DFT results

The (321) surface of CaAu4Zn2 (I4/mmm) was studied in r2SCAN, where its surface energy γ equals 0.87 J/m^2.